Simulation summary

## HfSnSe3Te [P3m1]
PBE+D3(BJ) results
elastic constant C33: 40.25 GPa
elastic constant C44: 11.58 GPa

## (110)-oriented bcc Fe surface, t_film = 9.8 Å
GGA-PBE results
work function: 4.6 eV
measured: work function = 5.05 eV (bcc, single crystal, (110) face)

## Ba4Y2ScInSe10 [Cm]
GGA-PBEsol results
energy of mixing from Ba2YInSe5 and Ba2YScSe5 in the Cmc21 structure: 3.484 meV/atom
hole mass (harmonic mean over directions): 0.458 m_e

## (100)-oriented SnPbGe2 surface [Pmn21], t_film = 8.8 Å
rev-vdW-DF2 results
work function: 4.6 eV

## LuCoMnSi2 [I-4m2]
GGA-PBE results
lowest optical phonon at the zone centre (negative if imaginary): 121.1 cm⁻¹

## RuIn2 [Fddd], neutral point defect V(Ru), supercell of 24 atoms
r²SCAN results
density of states within about 0.4 eV of the Fermi level: 0.276 states/eV per atom

## (100)-oriented GeSi5 surface [I-4m2], H-passivated thin film, t = 7.7 Å
PET-OMat-S (machine-learned potential) results
surface energy relative to the bulk and H2 molecules: 0.111 J/m²

## Nb4SiTe4 [Pbam], two-dimensional (2D) nanosheet, 2-layer-thick film
PBE+D3(BJ) results
cleavage energy: 0.5 J/m2

## Ga5AlN6 [Cm], neutral point defect V(Ga) (site 4 of 5), supercell of 24 atoms
r²SCAN results
net spin moment of the cell: 3 μB
largest spin moment on one atom: 0.548 μB

## cubic Laves phase TaCo2, point defect Mn(Co), on 1 of 16 sublattice sites
GGA-PBE results
lattice constant a: 6.733 Å
mean distance from the doped site to its 6 nearest neighbours: 2.366 Å
change in volume per atom: 0.512 %

## GaAl4P5 [I-4], Se substituting for P (next to 4 Al), 6.67% Se
GGA-PBE results
lattice constant a: 8.699 Å
lattice constant c: 5.537 Å
mean distance from the doped site to its 4 nearest neighbours: 2.541 Å
change in volume per atom: 0.410 %

## In7Bi [P-6m2], point defect Pb(In) (site 3 of 3), Pb doping level: 7.14%
GGA-PBEsol results
remark: doubtful: differences from other cells or methods may come from unequal k-meshes, smearings or other settings
lattice constant a: 6.777 Å
lattice constant c: 5.382 Å
mean distance from the doped site to its 12 nearest neighbours: 3.364 Å
change in volume per atom: 0.849 %

## In2AlAs3 [I-4m2], neutral As-on-In antisite, 30-atom cell
HSE06@PBE results
computed widest gap near the Fermi level: 0.708 eV
computed gap between filled and empty levels: 0.708 eV

## Al2AsSb [R3m], neutral point defect V(Al) (next to 1 As and 3 Sb), 28-atom host supercell, chemical potentials taken from the elemental phases
GGA-PBEsol results
defect formation energy: 2.2 eV

## Pd2PtAu2Ag [Amm2]
EAM (force field) results
volume: 16 Å³/atom

## PdNiGe2 [Pmn21]
RPBE results
remark: doubtful: it includes the strain energy of another functional's geometry
energy of formation: -0.3 eV/atom

## Zn3CdTe4 [Pm-3m]
PET-OMAD-S (machine-learned potential) results
energy of formation: -0.2 eV/atom

## MgCdZn2O4 [Amm2]
GGA-PBE results
lattice constant a: 3.355 Å
lattice constant b: 7.994 Å
lattice constant c: 8.369 Å
density: 4.905 g/cm³
mean distance to the nearest neighbour: 2.015 Å
shortest distance between two atoms: 1.994 Å

## Ta2C, (10-10) surface slab, approximately 8 Å thick, with V on the outermost Ta sites
GGA-PBEsol results
remark: doubtful
largest spin moment on one atom: 1.079 μB

## WMo2S6, neutral point defect V(W) in a sheet, supercell of 36 atoms
LDA results
computed widest gap near the Fermi level: 0.803 eV
computed gap between filled and empty levels: 0.066 eV

## Li18SbAs5 [P-62m]
GGA-PBEsol results
density: 2.596 g/cm³
mean distance to the nearest neighbour: 2.559 Å
lattice constant a: 7.637 Å
lattice constant c: 7.868 Å
mean distance from Sb to its 11 nearest neighbours: 2.789 Å
mean distance from As to its 11 nearest neighbours: 2.721 Å

## (0001)-oriented hexagonal diamond Si surface [P63/mmc], H-passivated thin film, t = 15.9 Å
HSE results
electron affinity: 3.6 eV

## FeSi-type RuSi
MACE-MPA-0 (machine-learned potential) results
volume: 13 Å³/atom

## LuInO3 [R-3]
SevenNet-l3i5 (machine-learned potential) results
energy of formation: -2.6 eV/atom

## (100)-oriented CeIr2P2 surface [P4/nmm], t_film = 8.2 Å
GGA-PBEsol results
surface energy: 1.5 J/m2

## (010)-oriented SnGeO4 surface [Cmmm], t_film = 13.3 Å
GGA-PBE results
mean distance to the nearest neighbour: 1.956 Å
distance between the film's outermost nuclei: 12.60 Å
shortest distance between two atoms: 1.870 Å

## (001)-oriented ScAlO3 surface [C2/m], t_film = 12.8 Å
LDA results
ionization energy: 6.5 eV

## In5Sb4Bi [Imm2], (100) surface, 4.7 Å film
GGA-PBEsol results
electron affinity: 3.8 eV

## B2AlSb3 [Cm], point defect Ge(B), on 1 of 10 sublattice sites
GGA-PBEsol results
lattice constant a: 6.864 Å
lattice constant b: 11.89 Å
lattice constant c: 3.945 Å
mean distance from the doped site to its 4 nearest neighbours: 2.642 Å
change in volume per atom: 3.217 %

## CdSe, (10-10) surface slab, approximately 15 Å thick, with S on the outermost Se sites
HSE results
computed smallest direct gap: 2.076 eV

## (001)-oriented rocksalt TiC surface, t_film = 10.7 Å
GGA-PBEsol results
density of states within about 0.2 eV of the Fermi level: 0.156 states/eV per atom

## rhombohedral GeSe [R3m], two-dimensional (2D) nanosheet, 1 ML
LDA results
mean electron mass: 0.32 m_e